Computed values

| Crystal | System | Theory | Work function φ [eV] |
|---|---|---|---|
| half-Heusler PtMgSb(110) | slab thickness = 11.2 Å | LDA | 4.58 |